HSE06+D3(BJ)//r²SCAN+rVV10 gives Ti4 cluster adsorbed on monolayer WS2 (lowest form found, unreacted with the surface) (remark: the same calculation in r2SCAN+rVV10 missed its lab check; rests on an intact structure that is metastable against reacting with the surface) an energy cost of dividing into two surface-bound clusters with 2 and 2 atoms of 2.31 eV.
rev-vdW-DF2 predicts that Ir4 cluster adsorbed on monolayer WSe2 (lowest form found, unreacted with the surface) (remark: the same calculation in r2SCAN+rVV10 missed its lab check; rests on an intact structure that is metastable against reacting with the surface) has an energy cost of dividing into two surface-bound clusters with 2 and 2 atoms of 3.76 eV.